First-principles data

| Compound | Symmetry | Method | Surface energy [J/m2] |
|---|---|---|---|
| BaSrCaH₄Cl₂(110) surface | I4mm | DFT-r2SCAN | 0.45 |
| Ti₂RuIr(101) surface | P4/mmm | DFT-r2SCAN | 2.36 |